Computed values

RPBE gives F diffusion along the Σ11 (113)[1-10] symmetric tilt grain boundary in bcc Mo (remark: the same calculation in r2SCAN missed its lab check) a migration barrier of the interstitial F (along [1-10]) of 0.32 eV and a migration barrier of the interstitial F (along [33-2]) of 2.33 eV.